With diffusion Monte Carlo on cohesion (with LDA's fixed nodes, against r2SCAN+rVV10), we obtain for orthorhombic ordered Sr0.5Ca0.5CO3 [Pmc2_1] a cohesive energy correction ΔE_coh from diffusion quantum Monte Carlo of -0.19 eV atom⁻¹.

With diffusion Monte Carlo on cohesion (with LDA's fixed nodes, against r2SCAN), we obtain for trigonal C1 F2 N2 Sr2 [P-3m1] a cohesive energy correction ΔE_coh from diffusion quantum Monte Carlo of -0.03 eV atom⁻¹.